First-principles data

orthorhombic HgZnSeTe (Amm2) / PBE / calculated E_g: 0.00 eV
monoclinic Sn₂Si₃ (C2/m), +2.4% shear deformation between [001] and [010] / HSE06@PBE / calculated E_g: 0.68 eV
Al2PAs (P3m1), -2.4% uniaxial strain along [0001], other dimensions held / HSE06@PBE / calculated E_g: 2.33 eV
tetragonal zinc oxide (P4₂/mnm) / GW (G₀W₀@PBE) / calculated E_g: 1.80 eV [measured: ZnO (P63mc): band gap = 3.2 eV (300 K)]
PbSrTi2O6 (P4/mmm), on the lattice of BaSrTi2O6 / HSE06 / calculated E_g: 3.14 eV [measured: Pb0.5Sr0.5TiO3 (alloy): optical gap = 3.55 eV (film)]
tetragonal LaYAl₂O₆ (P4/mmm), P = 10 GPa / PBE0@PBE / calculated E_g: 5.67 eV
rhombohedral SiGe (R3̄m), under uniaxial strain of +3% in the [112̄0] direction, other dimensions fixed / HSE06@PBE / calculated E_g: 0.77 eV [measured: Si0.5Ge0.5 (alloy, amorphous): optical gap = 1.43 eV (film, hydrogenated a-Si,Ge:H, about 50 at.% Ge, magnetron sputtered, Tauc plot)]
rhombohedral Li₂TaNbO₆ (R3̄) / PBEsol / calculated E_g: 2.83 eV